{"compound": "carbon", "system": "two-dimensional (2D) nanosheet, in-plane uniaxial ε = -1%, ⊥ shortest lattice translation", "method": "non-SCC DFTB+LJ (tight binding)", "remark": "doubtful: the k-mesh, or the interpolation on it, may be too coarse", "energy relative to the unstrained structure [meV atom⁻¹]": 2.780, "uniaxial membrane stress (negative in compression) [N/m]": -3.732}
{"compound": "In2GaAs3", "space_group": "Imm2", "system": "shear strain of +6.75% between the [001] and [100] directions", "method": "DFT (PBE)", "energy relative to the unstrained structure [meV atom⁻¹]": 14.52, "τ_shear [GPa]": 2.516}
{"compound": "LiMnAs", "space_group": "P4/nmm", "system": "+1% biaxial strain in the (001) plane, other dimensions held", "method": "PET-OMat-S (machine-learned potential)", "energy relative to the unstrained structure [meV atom⁻¹]": 1.702, "half-trace of the in-plane stress tensor (compression negative) [GPa]": 1.800}
{"compound": "Hg2MgSTe2", "space_group": "Imm2", "system": "+2% uniaxial strain along [100]", "method": "DFT (PBEsol)", "energy relative to the unstrained structure [meV atom⁻¹]": 1.504, "applied uniaxial stress (σ > 0 for tension) [GPa]": 0.808}
{"compound": "MnCuCd2", "space_group": "P4/mmm", "system": "-2.4% biaxial strain in the (001) plane", "method": "DFT (PBE)", "remark": "doubtful", "energy relative to the unstrained structure [meV atom⁻¹]": 1.316}
{"compound": "21R-silicon carbide", "system": "under uniaxial strain of -0.5% in the [0001] direction", "method": "MACE-MPA-0 (machine-learned potential)", "energy relative to the unstrained structure [meV atom⁻¹]": 0.434, "applied uniaxial stress (σ > 0 for tension) [GPa]": -2.650}
{"compound": "KTi2CP", "space_group": "P4mm", "system": "-2.25% biaxial strain in the (110) plane", "method": "r2SCAN meta-GGA", "energy relative to the unstrained structure [meV atom⁻¹]": 8.748, "half-trace of the in-plane stress tensor (compression negative) [GPa]": -2.925}
{"compound": "Ca3AsSb", "space_group": "Pmm2", "system": "-1% biaxial strain parallel to (001)", "method": "PET-OMAD-S (machine-learned potential)", "energy relative to the unstrained structure [meV atom⁻¹]": 1.429, "half-trace of the in-plane stress tensor (compression negative) [GPa]": -0.675}
{"compound": "MoRu", "space_group": "P-6m2", "system": "-2.4% biaxial strain parallel to (0001)", "method": "MACE-MPA-0 (machine-learned potential)", "energy relative to the unstrained structure [meV atom⁻¹]": 24.22, "half-trace of the in-plane stress tensor (compression negative) [GPa]": -11.68}
{"compound": "ScTaP2", "space_group": "P-3m1", "system": "+2% biaxial strain parallel to (0001)", "method": "PET-MAD-S 1.6 (machine-learned potential)", "energy relative to the unstrained structure [meV atom⁻¹]": 9.520, "half-trace of the in-plane stress tensor (compression negative) [GPa]": 4.434}
{"compound": "ordered CuGa0.5Al0.5O2", "space_group": "P-3m1", "system": "+2.4% (0001) biaxial strain, out-of-plane dimension fixed", "method": "SevenNet-l3i5 (machine-learned potential)", "energy relative to the unstrained structure [meV atom⁻¹]": 11.78, "half-trace of the in-plane stress tensor (compression negative) [GPa]": 6.945}
{"compound": "Ga2InP3", "space_group": "P3m1", "system": "-1.5% biaxial strain in the (0001) plane", "method": "PET-OMAD-S (machine-learned potential)", "energy relative to the unstrained structure [meV atom⁻¹]": 4.807, "half-trace of the in-plane stress tensor (compression negative) [GPa]": -2.389}